PBEsol gives rhombohedral Zn3Al (R-3m) (in the unit cell of Au3Al) (remark: doubtful) a density of states within about 0.2 eV of the Fermi level of 0.319 states/eV per atom and a mean Fermi velocity of 10.74 10⁵ m/s.